Simulation summary

otherwise H-terminated Si(001)-(2×1), reaction NH3(g) → NH2* + H* (dissociative adsorption; NH2 goes to the Si atom and H to the Ge atom) at the two atoms of one dimer (bare Si and bare Ge), 2.36 nm² cell | transition-state theory on HSE06-D3(BJ)//r2SCAN+rVV10 (remark: r2SCAN+rVV10 missed its lab check on barriers) | log10 of the rate constant of crossing the barrier in s⁻¹ (from the adsorbed state, 1000 °C) 9.2
clean Si(001)-(2×1), reaction Ge2H6(g) → GeH3* + GeH3* (dissociative adsorption; the two halves go to facing atoms of two dimer rows) at whichever two nearby dimer atoms give the lowest path (bare Si and bare Si), 2.36 nm² cell | transition-state theory on rev-vdW-DF2//r2SCAN+rVV10 (remark: r2SCAN+rVV10 missed its lab check on barriers; a state with two lone dangling bonds may have a lower, spin-polarized form) | log10 of the rate constant of crossing the barrier in s⁻¹ (from the adsorbed state, 800 °C) 9.8 | log10 of the rate constant of crossing the barrier in s⁻¹ (from the adsorbed state, 1000 °C) 10.3
amorphous SiO2 with an OH coverage of 4.1 nm⁻², etch step (*O)2SiF2 + HF(g) + NH3(g) → (*O)SiF3 + *OH + NH3(g) (HF breaking the Si-O back bond, with NH3 as the proton's relay; once the site has reacted with 1 HF), at a site where one Si atom starts bonded to F at 1.57, F at 1.58, O at 1.59, O at 1.61 Å, 1.45 nm² cell | transition-state theory on HSE06-D3(BJ)//r2SCAN+rVV10 (remark: r2SCAN+rVV10 missed its lab check on barriers; a higher saddle may lie on the way; one patch of a glass that a learned potential made; one site of one small amorphous model; the products lie above the transition state; the surface is metastable, as it has a lower form) | log10 of the rate constant of crossing the barrier in s⁻¹ (from the adsorbed state, 25 °C) 1.5 | log10 of the rate constant of crossing the barrier in s⁻¹ (from the adsorbed state, 250 °C) 6.1 | log10 of the rate constant of crossing the barrier in s⁻¹ (from the adsorbed state, 600 °C) 8.6
otherwise adsorbate-free AlN(10-10) surface, reaction C2H5* + H* → C2H6(g) (recombinative desorption) at two bonded surface atoms (Al-C2H5 and N-H), 1.23 nm² cell | transition-state theory on r2SCAN+rVV10 (remark: this method missed its lab check on barriers) | log10 of the rate constant of crossing the barrier in s⁻¹ (1100 °C) 6.9 | log10 of the rate constant of crossing the barrier in s⁻¹ (1350 °C) 8.0 | log10 of the rate constant of crossing the barrier in s⁻¹ (1600 °C) 8.7
amorphous Si3N4 with 4.3 NH2 and 4.3 NH per nm², etch step (*N)SiF3 + HF(g) + H2O(g) → *NH + H2O(g) + SiF4(g) (HF breaking the last Si-N back bond, with H2O as the proton's relay; once the site has reacted with 2 HF; the site also has a dative bond to *NH2), at the Si that starts bonded to F at 1.61, F at 1.61, F at 1.63, N at 1.72 and N at 2.15 Å, whose 1.72 Å bond breaks, 1.16 nm² cell | transition-state theory on HSE06-D3(BJ)//r2SCAN+rVV10 with a CCSD(T) cluster correction (remark: r2SCAN+rVV10 missed its lab check on barriers; a higher saddle may lie on the way; its edge-sharing tetrahedra may be unusually reactive; one patch of a glass that a learned potential made; one site of one small amorphous model; the surface is metastable, as it has a lower form) | log10 of the rate constant of crossing the barrier in s⁻¹ (from the adsorbed state, 25 °C) -12.5 | log10 of the rate constant of crossing the barrier in s⁻¹ (from the adsorbed state, 250 °C) -2.1 | log10 of the rate constant of crossing the barrier in s⁻¹ (from the adsorbed state, 600 °C) 3.3